First-principles data

harmonic transition-state theory on rev-vdW-DF2 predicts that CHCO(a) → CHC(a) + O(a) on the Ru(10-11) facet (remark: this method missed its lab check on barriers) has a log10 of the forward rate constant in s⁻¹ (200 °C) of 4.8, a log10 of the forward rate constant in s⁻¹ (300 °C) of 6.2, a log10 of the forward rate constant in s⁻¹ (400 °C) of 7.2 and a log10 of the backward rate constant in s⁻¹ (300 °C, per site at unit coverages) of -2.3. harmonic transition-state theory on rev-vdW-DF2 predicts that EtCp* + O* → cyclo[C(CHCH3)CHCHCHCH]* + OH* on Mo(110) (remark: this method missed its lab check on barriers) has a log10 of the forward rate constant in s⁻¹ (200 °C, per site at unit coverages) of 2.3, a log10 of the forward rate constant in s⁻¹ (300 °C, per site at unit coverages) of 4.1, a log10 of the forward rate constant in s⁻¹ (400 °C, per site at unit coverages) of 5.4 and a log10 of the backward rate constant in s⁻¹ (300 °C, per site at unit coverages) of 8.1.